Computed values

Na2TiAs2 (space group Ibam)
functional: HSE06
computed band gap: 0.71 eV

Ca4Bi2O (space group I-42d)
functional: HSE06 with spin-orbit coupling
computed band gap: 0.67 eV

Li2CdSe2 (space group P42/nmc)
functional: HSE06
computed band gap: 2.48 eV

Zn2AlSiPSe4 (space group C2221)
functional: HSE06
computed band gap: 2.72 eV

SiTeS (space group Cc)
functional: HSE06
computed band gap: 2.44 eV

AlRuO4 (space group Cmmm)
functional: HSE06
computed band gap: 0.60 eV

LiMgAl4V6O16 (space group C2221)
functional: r2SCAN
computed band gap: 0.26 eV

LiCaLaWO6 (space group P21)
functional: HSE06
computed band gap: 4.89 eV

CuMg2O3 (space group C2/m)
functional: HSE06
computed band gap: 3.43 eV

SrCaHf2O6 (space group R3)
functional: DD-RSH-CAM with spin-orbit coupling
computed band gap: 7.40 eV

IrAs2 (space group Fdd2)
functional: HSE06
computed band gap: 0.93 eV
experiment: IrAs2 (P21/c): optical gap = 1.0 eV (298 K, approximate)

CuAl3P2Se2 (space group P-4m2)
functional: HSE06
computed band gap: 1.89 eV